Formula, Case, Theory, Remark, Result
model structure 2 for the SiO2-on-Si(001) system, "Si atom (bonded to 3 Si at 2.35 to 2.39 Å; 0.0 Å from the defect's centre; 0.9 Å into the Si from the interface) at a Si dangling bond (backed by three Si, a centre of the Pb family) (charge -1; 0.9 Å into the Si from the interface) in a stack", HSE06 ΔSCF, atoms' shifts narrowly missed their lab check; one small model of the interface; the frozen core made Si's shifts 12% too large in test molecules, Si 2p core-level shift relative to the same atom in the defect-free structure -1.62 eV
reactant complex of the gas-phase oxidative addition Rh(acac) + NH3 → RhH(acac)(NH2), triplet; acac: acetylacetonate, PW6B95-D3(BJ)//ωB97X-D3(BJ), not checked against measurements; a ground state's spin is unsure, 298 K enthalpy referenced to the isolated reactants -103.8 kJ/mol
an O vacancy holding one H in amorphous In-Ga-Zn oxide (In:Ga:Zn = 1:4:1), mean over 6 sites with 1 In + 2 Ga around the site, DFT-HSE06, a learned potential made the glass; not checked against measurements, "H incorporation energy per atom in the vacancy, referenced to H2 gas, charge 0 when empty and +1 when filled, Fermi level at the CBM (negative is favorable) -0.16 eV; H incorporation energy per atom in the vacancy, referenced to H2 gas, charge +2 when empty and +1 when filled, Fermi level at the CBM (negative is favorable) -0.61 eV"
Ge(OH)4 + C2H4O2 = Ge(C2H3O2)(OH)3(H2O) (aqueous), "ligand, in any protonation state: acetate", ωB97M-V/SMD//B3LYP-D4 with 12 explicit outer waters plus a DLPNO-CCSD(T) correction found without them, "not checked against measurements, and ωB97M-V/SMD's mean absolute error on binding constants is 1.8 log units", log10 equilibrium constant (25 °C) -2.7
H2O2-induced Ge–Ge bond oxidation in a GeH2F-GeH3 cluster modeling elemental Ge under aqueous conditions, "with 3 extra water molecules treated explicitly, 1 mol L⁻¹ etchant, oxidation via a multistep mechanism", PBE0-D3(BJ)/SMD//B3LYP-D4, "this method missed its lab check; in ωB97M-V/SMD it lies below a neighboring minimum, so is no barrier from that side", "G_rel of the 1st TS (Ge–O formation with 2-fold H transfer, 25 °C, separated reactants as reference) 63.5 kJ/mol"
Fe-doped polar orthorhombic Hf0.5Zr0.5O2 (Pca2₁) with Fe on 6.25% of cation sites and charge-compensating vacancies on 1.56% of O sites, "cell and ions relaxed to zero stress, single Hf15Zr15Fe2O63 SQS cell", HSE06 on r2SCAN+rVV10 geometries, not checked against measurements, calculated electronic band gap (counting any defect levels) 3.72 eV
an isolated pair of neutral La and Au atoms, "lowest electronic state found, spin-unrestricted", scalar-relativistic r2SCAN, -, Nα − Nβ at R = 1.5 Å 2; Nα − Nβ at R = 1.6 Å 2; Nα − Nβ at R = 1.8 Å 2; Nα − Nβ at R = 2 Å 2; Nα − Nβ at R = 2.2 Å 2; Nα − Nβ at R = 2.4 Å 2
(101)-oriented α-cristobalite SiO2 with 4.9 single surface silanol groups per square nanometer, "etch step (*O)Si(CH3)3 + H2O(g) → *OH + Si(CH3)3(OH)(g) (H2O breaking the last Si-O back bond), 1.63 nm² surface cell", RPBE//r2SCAN+rVV10, not checked against measurements, "adsorption energy ΔE_ads of the unreacted species (more negative = more strongly bound) -0.13 eV; reaction energy from separated reactants to separated products 0.06 eV; reaction energy ΔEr (free reactants to adsorbed products, desorption excluded) -0.30 eV; desorption energy of the gas-phase product 0.36 eV"
low-density a-InGaZnO4 (ρ = 4.75 g/cm³), "O atom (bonded to 3 In and 1 Zn at 1.99 to 2.19 Å), defect-free, melt-quenched sample 6", LAK on r2SCAN geometries, such values missed their lab check; a learned potential made the glass, nuclear quadrupole coupling constant C_Q of ¹⁷O 2.61 MHz
the gas-phase reaction Sn(NEtMe)2 → Sn(NHMe)(NEtMe) + C2H4, -, PBE0-D3(BJ), not checked against measurements, "molar enthalpy of reaction, Δ_rH_m, at 298 K 84.1 kJ/mol; entropy of reaction, ΔS_rxn (T = 298 K, P = 1 bar) 178 J/(mol K)"
C on O's site in a stack of monoclinic ZrO2(010) between TiN(001) electrodes, "3.1 Å from the electrode's outer plane at interface 1, in the monoclinic ZrO2, at a site bonded to 1 Ti + 2 Zr, 9.2×10¹³ per cm²", LAK, one site in one model; the defect moves or rebonds away from this site; includes a wider rearrangement of the stack; not checked against measurements, "defect formation energy (DFE) at the electrode's EF, w.r.t. C(graphite) and molecular O2 5.79 eV"
"AlN(0001), with NH2 on three in four of the top Al atoms and NH3 on the rest", "reaction N-H* + Ru(EtCp)2 → N-Ru(EtCp)* + EtCpH (Ru(EtCp)2 = bis(ethylcyclopentadienyl)ruthenium), 1.00 nm² cell", rev-vdW-DF2//r2SCAN+rVV10, r2SCAN+rVV10 missed its lab check on barriers; a lower path may exist; crowded by its periodic images; the polar slab has an unscreened field, reaction barrier from the adsorbed state 3.50 eV
isolated slab with 8 metal-atom layers built from bulk ferroelectric Pca21 ZrO2 in the (101) orientation, "polar axis ∥ c, biaxial strain ε = -1.5%, uncapped, P+ and P− faces as in the as-cut film", r2SCAN+rVV10, "not checked against measurements; the film left that phase as it relaxed, and what it became depends on the search", avg. bond length (cation layer no. 7 from the +P surface) 2.114 Å; avg. bond length (cation layer no. 8 from the +P surface) 2.092 Å
step in which adsorbed CCHO and adsorbed O react to give adsorbed CCO and adsorbed OH on Ir(211), -, harmonic transition-state theory on RPBE//rev-vdW-DF2, -, "log10 of the forward rate constant in s⁻¹ at 200 °C, per site at unit coverages -0.4; log10 of the forward rate constant in s⁻¹ at 300 °C, per site at unit coverages 2.1; log10 of the forward rate constant in s⁻¹ at 400 °C, per site at unit coverages 3.8; log10(k_rev/s⁻¹) at 300 °C, per site at unit coverages 0.5"
pair of neutral Ar and Pd atoms in vacuum, "zero of energy at infinitely separated atoms, lowest electronic state obtained", scalar-relativistic MP2, not checked against measurements, potential energy of interaction with the atoms 1.3 Å apart 30.17 eV; potential energy of interaction with the atoms 1.4 Å apart 19.40 eV; potential energy of interaction with the atoms 1.5 Å apart 12.26 eV; potential energy of interaction with the atoms 1.6 Å apart 7.551 eV; potential energy of interaction with the atoms 1.8 Å apart 2.569 eV; potential energy of interaction with the atoms 2 Å apart 0.670 eV
amorphous InGaZnO_x (In/Ga/Zn molar ratio 5/1/3), "O atom (neighbours Ga at 1.82 Å (which has 4 O), In at 2.18 Å (6 O), In at 2.21 Å (6 O); 2.76 Å from the defect) at an O vacancy (charge 0; the missing O was bonded to 2 In and 1 Zn; nearest metals In at 1.4 Å, In at 2.1 Å, Zn at 2.2 Å, In at 3.2 Å and Zn at 3.3 Å)", LAK ΔSCF on r2SCAN geometries, not checked against measurements; a learned potential made the glass, O 1s XPS binding energy shift vs. the mean over O atoms in the defect-free film 0.21 eV
pair of neutral Ni and Hf atoms in vacuum, most stable electronic state found, scalar-relativistic r2SCAN, -, energy spacing of the two most stable electronic configurations identified at an interatomic distance of 0.3 Å 0.43 eV; energy spacing of the two most stable electronic configurations identified at an interatomic distance of 0.35 Å 0.89 eV; energy spacing of the two most stable electronic configurations identified at an interatomic distance of 0.4 Å 0.87 eV; energy spacing of the two most stable electronic configurations identified at an interatomic distance of 0.45 Å 0.68 eV; energy spacing of the two most stable electronic configurations identified at an interatomic distance of 0.5 Å 1 eV; energy spacing of the two most stable electronic configurations identified at an interatomic distance of 0.6 Å 0.11 eV
Ge dangling bond back-bonded to three Si atoms near the SiO2/relaxed Si0.75Ge0.25(001) interface, "0.5 Å into the Si0.75Ge0.25 from interface 2, total charge +1, reaction: Ge-H + H on an anion → bare Ge + H2", r2SCAN + harmonic transition-state theory, one path at one site in one model; only H's modes are counted; no tunnelling; the same calculation in HSE06 missed its lab check, H/D KIE for the forward step at 125 °C 2.7; H/D KIE for the forward step at 400 °C 1.9; reverse H/D kinetic isotope effect at 125 °C 1.7; reverse H/D kinetic isotope effect at 400 °C 1.8
the gas-phase reaction IrCp(chd) → Ir(chd) + Cp, "chd: 1,3-cyclohexadiene", PBE0-D3(BJ), -, "r_min(Ir–C), leaving ligand, reactant 2.177 Å; maximum Ir-C distance to the leaving ligand in the reactant 2.257 Å; summed Wiberg-Mayer bond order to the departing ligand 1.39; sum of Bader atomic charges over the leaving ligand in the reactant -0.25 e; unrelaxed electronic dissociation energy 584 kJ/mol"
"aminated monoclinic HfO2(001), with 3.8 bridging NH2 and 3.8 bridging OH per nm²", "Hf atom (in C6H18HfN3; bonded to 3 N, and to N and 2 O of the surface) of the adsorbed product of the step N-H* + Hf(NMe2)4 → N-Hf(NMe2)3* + HNMe2, coverage 0.95 per nm²", PBEsol ΔSCF on r2SCAN+rVV10 geometries, "not checked against measurements; the surface is metastable, as it has a lower form; the product may have lower forms; less sure for a transition metal in a compound", XPS chemical shift of Hf 4f7/2 with respect to Hf bonded to 4 N in TDMAHf vapor -0.40 eV
organosilicate glass (SiCOH) with CH2 as a quarter of its bridges (modelled as Si32C16O48H32), "reaction Si-O + H2O → Si-OH + H-O of one molecule with one Si-O bond, at one 1.64 Å bond picked as typical, with the attacked Si bonded to 2 O and 2 C, and the leaving O to 2 Si at an angle of 131° to the bond", PBE0-D3(BJ) on r2SCAN+rVV10 geometries, the same calculation in r2SCAN+rVV10 missed its lab check on reaction energies; the glass is a bond-switching model, "net reaction energy E_rxn (reference: molecule in vacuum and empty glass matrix, negative values favorable) 0.93 eV"
amorphous InGaO_x (In/Ga = 1/1), "O atom (neighbours Ga at 1.84 Å (which has 4 O), In at 2.06 Å (4 O), In at 2.27 Å (6 O); H at 2.05 Å; 2.05 Å from the defect) at interstitial H (charge 0; as H on metal; nearest metals In at 1.9 Å, Ga at 2.3 Å, In at 2.5 Å, Ga at 2.9 Å and In at 3.1 Å)", LAK on r2SCAN geometries, a learned potential made the glass; the structure isn't a minimum in HSE06; this form is never the stable one in HSE06, s-projected atomic spin population (PAW sphere) 0.005 electrons; α minus β p-electron population in the atom's PAW sphere 0.143 electrons
Ga-doped polar orthorhombic Hf0.75Zr0.25O2 (Pca2₁) with Ga on 6.25% of cation sites and charge-compensating vacancies on 1.56% of O sites, "cell and ions relaxed to zero stress, single Hf23Zr7Ga2O63 SQS cell", DFT-PBEsol, not checked against measurements, lattice constant a 5.231 Å; lattice constant b 5.014 Å; cell parameter c 5.047 Å
amorphous CaMgSi2O6 with one added Al atom, "charge state +3, averaged over cells", DD-PBE0 on r2SCAN geometries, not checked against measurements; a learned potential made the glass; a lower path may be missing, "Em (10 Å, from lowest-energy site) 4.12 eV"
gaseous MoO2Br, name: bromodioxomolybdenum, B2GP-PLYP-D3(BJ)//ωB97X-D3(BJ), not checked against measurements; a ground state's spin is unsure; spin-contaminated, vertical electron detachment energy of the anion 2.79 eV
CpH adsorbed on Si-terminated TaSi2(10-12), -, rev-vdW-DF2, this method missed its lab check, adsorption energy E_ads (negative = bound) -1.30 eV; energy of formation from CH4(g) and H2(g) 4.70 eV
gaseous sulfur hexafluoride (SF6), "S atom (bonded to 6 F), isolated molecule", HSE06 ΔSCF on r2SCAN+rVV10 geometries, -, S 2p3/2 core-electron binding energy (CEBE) relative to vacuum after calibration to a single measured line 180.39 eV; S 2p3/2 chemical shift referenced to the sulfur atom bonded to 2 H in the free H2S molecule 10.19 eV
gas-phase protolysis Rh(EtCp)(CO)2 + HI → RhI(CO)2 + EtCpH, EtCpH: 1-ethylcyclopentadiene, PBE0-D3(BJ)//ωB97X-D3(BJ), the same calculation in ωB97M-V missed its lab check on transition metals' reaction enthalpies, H(products) − H(reactants) at 298 K 65.8 kJ/mol
β-Ga2O3 (C2/m) containing F_O defects at 9.5×10²⁰ cm⁻³ (1.67% of all O sites), "neutral dopants periodically arranged on Cs sites adjoining 3 Ga (including 1 tetrahedral), undoped lattice constants from r2SCAN, SOC omitted", TASK on r2SCAN geometries, "not checked against measurements; another form is close in energy, and other methods may prefer it", "rms electron–defect scattering matrix element of the dopant multiplied by supercell volume Ω, for q = 0.67 Å⁻¹ at 1.19 eV from the conduction band edge 53 eV Å³"
W(110) with 3.5 I per nm² on its terrace, "etch step *WI + *I → WI2(g) (the W is an adatom, and takes I from the terrace), 1.13 nm² cell", RPBE//r2SCAN+rVV10, not checked against measurements; another form of the site takes a further ligand with no barrier, "energy of reaction to the adsorbed products, desorption energy not included -0.14 eV; reaction energy to the most stable adsorbed product state found -0.31 eV"
Hf-doped 180° (100) domain wall (Hf on the Zr site) in the polar orthorhombic Pca2_1 phase of ZrO2, "with the tetragonal pattern reversed and the polar layers in register, charge 0, defect at (0, 0, 0) of the non-polar parent's cell, one defect per 51 Å² of wall", PBEsol on r2SCAN+rVV10 geometries, not checked against measurements, "trapping energy of the defect at the domain wall, positive if attractive 0.003 eV; energy difference between the two domains (absolute value) 0.000 eV"
cluster of 2 tin atoms on the ruthenium (0001) surface with a quarter monolayer of oxygen ordered (2×2) in hcp hollow sites, "most favorable adsorption geometry found, cluster unreacted with the surface", RPBE, the same calculation in r2SCAN+rVV10 missed its lab check, Eb/n relative to isolated adatoms (positive = attractive) -0.10 eV; detachment energy of one atom to an isolated adatom -0.21 eV; energy released per atom on forming the adsorbed cluster from free gas-phase atoms (positive if exothermic) 3.36 eV